Calculated properties

At the DFT (r2SCAN) level, a neutral Te-on-Cd antisite (next to 2 Se and 2 Te) in Cd4ZnSeTe4 (space group I-4m2) (30-atom cell, from the pure elements) shows an E_f of 2.9 eV.
According to DFT (r2SCAN), La5Ag4Zn (space group P4/mmm) has a lattice parameter a of 3.809 Å, a c-axis length of 18.95 Å, a ρ of 7.199 g/cm3, a mean nearest-neighbour distance of 3.282 Å and a mean bond length at the Zn site for 8-fold coordination of 3.235 Å.